{"formula": "NaScTe2", "sg": "R-3m", "case": "temperature: 600, bands: hse06, carriers: electrons, doping: 19", "xc": "derived from strained cells' stresses (r²SCAN+rVV10)", "P-wave velocity VP [km/s]": 3.8}
{"formula": "Na₂AgSb", "sg": "#63", "xc": "derived from strained cells' stresses (r²SCAN+rVV10)", "P-wave velocity VP [km/s]": 3.4}